At the RPBE//rev-vdW-DF2 level, the reaction Ru(hfac)2(CO)2* → Ru(hfac)(CO)2* + hfac* on Ru(0001) precovered with 0.6 hfac per nm² (1.59 nm² cell, hfac: hexafluoroacetylacetonate) (remark: the clean surface was searched harder than the layer; DFT didn't follow the whole path; the clean surface's value is doubtful; it binds differently on the clean surface) shows a ΔETS relative to the clean surface (gas-phase reference for both) of 0.65 eV.